First-principles data

Compound, System, Method, Remark, Result
two-atom system of uncharged Zr and In in free space, lowest electronic state found, scalar-relativistic r2SCAN, -, HOMO energy at 0.3 Å -4.71 eV; HOMO energy at 0.35 Å -4.42 eV; HOMO energy at 0.4 Å -4.06 eV; HOMO energy at 0.45 Å -3.74 eV; HOMO energy at 0.5 Å -4.13 eV; HOMO energy at 0.6 Å -3.44 eV
two-atom system of uncharged B and C in free space, "lowest electronic state found, relative to the separate atoms", scalar-relativistic CCSD(T), not checked against measurements, interaction energy at a separation of 0.05 Å 6368.9 eV; interaction energy at a separation of 0.07 Å 4100.1 eV; interaction energy at a separation of 0.1 Å 2493.0 eV; interaction energy at a separation of 0.125 Å 1785.3 eV; interaction energy at a separation of 0.15 Å 1332.5 eV; interaction energy at a separation of 0.2 Å 797.0 eV